Within DFT (LDA), triclinic Na3InI2Cl4 [#2] is found to have a theoretical E_gap of 1.8 eV.
Li2CdSiSe4 [I-4] (-2.4% uniaxial strain along [100]) was studied in DFT-HSE06, where its theoretical direct band gap equals 3.427 eV, its strain energy Es equals 1.330 meV per atom and its uniaxial stress σ (positive in tension) equals -0.714 GPa.
Within DFT-PBEsol, tetragonal Pt2CuAu [#139] is found to have a theoretical E_gap of 0.0 eV.
Within SevenNet-l3i5 (machine-learned potential), hexagonal Mg2HfZn6 [#191] (remark: without LO-TO splitting) is found to have a maximum zone-center phonon frequency (no LO-TO splitting) of 202 cm-1.
tetragonal ZrTaPt [#129] was studied in M06-SX, where its theoretical E_gap equals 0.0 eV.
tetragonal PbCd4SeTe4 [#139] was studied in DFT-PBEsol (remark: without LO-TO splitting), where its maximum zone-center phonon frequency (no LO-TO splitting) equals 128 cm-1.
Within HSEsol, HfNi2P2 [I4/mmm] is found to have a bulk elastic modulus of 218 GPa.
Within DFT-r2SCAN, triclinic CuBiW2O8 [#1] (biaxial ε∥ = -0.5%, (001) plane) is found to have a static dielectric constant of 44.
tetragonal LiSrSb [#129] was studied in DFT-HSE06, where its theoretical E_gap equals 1.3 eV.
hexagonal LaPdSn [#187] was studied in DFT-PBEsol, where its lowest q = 0 optical phonon frequency ν_opt (minus sign if imaginary) equals 89.32 cm-1.
trigonal ordered Mg0.25Cd0.75S [#156] (-1.5% uniaxial deformation along [0001]) was studied in DFT-r2SCAN, where its lowest q = 0 optical phonon frequency ν_opt (minus sign if imaginary) equals 35.75 cm-1, its orientationally averaged electronic relative permittivity εr,∞ equals 4.934, its polarization-averaged long-wavelength refractive index equals 2.221 and its signed birefringence (nε − nω) equals -0.006.
LiAlI4 [I-4] was studied in DFT-HSE06, where its cell volume per atom equals 44 Å3/atom.
Ni2CuGa4 [I4/mmm] was studied in DFT (LDA), where its ΔHf equals -0.3 eV per atom.
Within HISS, orthorhombic barium metatantalate [#55] is found to have a bulk elastic modulus of 144 GPa.
Within DFT-r2SCAN, tetragonal Sn3Ge2C [#119] (+1% uniaxial deformation along [001]) is found to have a cell volume per atom of 24 Å3/atom.
rhombohedral BaCdO2 [#166] was studied in SevenNet-l3i5 (machine-learned potential) (remark: without LO-TO splitting), where its maximum zone-center phonon frequency (no LO-TO splitting) equals 403 cm-1.
GaAlB2N4 [Amm2] (-0.75% biaxial strain in the (001) plane) was studied in optB86b-vdW, where its cell volume per atom equals 8 Å3/atom.
Within GFN1-xTB (tight binding), monoclinic zirconium triselenide [#11] (+2% uniaxial deformation along [010]) (remark: doubtful: the gap is so narrow that the bands may be crossed or inverted) is found to have a theoretical E_gap of 0.1 eV. In experiments on unstrained ZrSe3 (ZrSe3 type, P21/m), the optical gap is 1.2 eV (optical absorption).
Within DFT-PBEsol, monoclinic SrAsH [#11] (biaxial ε∥ = +0.8%, (010) plane) is found to have a lowest q = 0 optical phonon frequency ν_opt (minus sign if imaginary) of 59.54 cm-1.
trigonal As3P [#164] was studied in rVV10, where its ΔHf equals 0.0 eV per atom.
Within HISS, cubic VPt3 [#221] (remark: without LO-TO splitting) is found to have a maximum zone-center phonon frequency (no LO-TO splitting) of 214 cm-1.
orthorhombic K2MgTe2 [#72] (fixed K2CdTe2 cell) was studied in DFT-PBEsol, where its lowest q = 0 optical phonon frequency ν_opt (minus sign if imaginary) equals 43.79 cm-1, its orientationally averaged electronic relative permittivity εr,∞ equals 4.366 and its polarization-averaged long-wavelength refractive index equals 2.089.
orthorhombic Ba2ScO3 [#71] was studied in AM05, where its cell volume per atom equals 18 Å3/atom.
Within HSEsol, trigonal MgCdSTe [#156] (-0.5% uniaxial deformation along [0001]) is found to have a theoretical direct band gap of 1.484 eV, a strain energy Es of 0.151 meV per atom and a uniaxial stress σ (positive in tension) of -0.297 GPa.